Within PBEsol, the (10-10) surface of Zr2CuZn6 (space group P-3m1) (9.3 Å film) is found to have a work function of 3.90 eV. the (1 0 0) Cd2SeTe surface (space group P4/nmm, No. 129) (film 6.3 angstroms in thickness) was studied in PET-MAD-S 1.6 (machine-learned potential), where its surface energy equals 0.53 J/m².